{"formula": "ordered Ba0.5Sr0.5Pt4B", "sg": "P6/mmm", "xc": "r2SCAN+D3(BJ)", "density of states within about 0.4 eV of the Fermi level [states/eV per atom]": 0.480}